Computed values

Crystal & Symmetry & Method & Shear modulus [GPa] & Young modulus [GPa] & ν & ρ$_{calc}$ [g/cc] & Inverse volume compressibility [GPa] & Universal elastic anisotropy index & experiment \\
\hline
TaS$_{5}$ & P2$_{1}$/m, #11 & r2SCAN+rVV10 & 18.0 & 45.9 & 0.27 & 4.41 & 28.1 & 8.2 & - \\
Rb$_{2}$Hg$_{3}$Sn$_{2}$S$_{8}$ & P2$_{1}$/c, #14 & r2SCAN+rVV10 & 9.0 & 23.5 & 0.30 & 4.78 & 19.4 & 0.49 & Rb2Hg3Sn2S8 (monoclinic): density = 4.77 g/cm³ (from X-ray cell) \\
Ga$_{2}$Ge$_{2}$O$_{7}$ & C2/m, #12 & DFT-r2SCAN & 55.7 & 151 & 0.36 & 5.33 & 172 & 1.6 & - \\
Ca$_{14}$LaMg & P4/mmm, #123 & DFT-r2SCAN & 10.4 & 26.2 & 0.26 & 1.81 & 18.4 & 3.1 & - \\
HfMo2Fe9 & R-3m & DFT-r2SCAN & 98.2 & 250 & 0.27 & 9.15 & 184 & 0.07 & - \\
Sm$_{3}$RuO$_{7}$ & Amm2, #38 & DFT-r2SCAN & 69.3 & 176 & 0.27 & 7.43 & 109 & 1.1 & - \\
La$_{3}$BiO$_{4}$Br$_{4}$ & Pmm2, #25 & r2SCAN+rVV10 & 32.0 & 79.7 & 0.24 & 6.60 & 40.6 & 2.3 & - \\
ScNbZn$_{6}$ & P4/mmm, #123 & DFT-r2SCAN & 56.5 & 144 & 0.27 & 7.07 & 106 & 1.1 & - \\
Ca3Zn4P2 & P-62m & DFT-r2SCAN & 33.6 & 84.9 & 0.26 & 4.25 & 56.8 & 1.9 & - \\
YAlB4 & Pbam & DFT-r2SCAN & 158 & 368 & 0.16 & 4.32 & 178 & 0.68 & - \\
Rh$_{4}$Pt$_{2}$Sn$_{2}$B & I4/mmm, #139 & DFT-r2SCAN & 69.7 & 189 & 0.35 & 13.2 & 217 & 0.05 & - \\
Sc$_{3}$WMn$_{8}$ & P1, #1 & DFT-r2SCAN & 67.0 & 154 & 0.15 & 6.62 & 73.6 & 0.06 & - \\
DyNiGe$_{2}$ & Cmcm, #63 & DFT-r2SCAN & 45.6 & 120 & 0.32 & 8.72 & 111 & 0.48 & - \\
Ta$_{2}$MnAl$_{3}$ & R-3m, #166 & DFT-r2SCAN & 125 & 299 & 0.19 & 9.05 & 161 & 0.00 & - \\
Ni$_{5}$AlSi & P4/mmm, #123 & DFT-r2SCAN & 82.1 & 216 & 0.32 & 7.22 & 196 & 1.0 & - \\
C$_{12}$H$_{8}$CoCuN$_{8}$O$_{4}$ & C2/c, #15 & r2SCAN+rVV10 & 10.0 & 25.9 & 0.29 & 1.77 & 11.3 & 9.7 & - \\